Simulation summary

La₃Pt₂NiIn₃ [P31m, trigonal], neutral interstitial Ni, 27-atom cell, chemical potentials of the pure elements by r²SCAN => formation energy 1.22 eV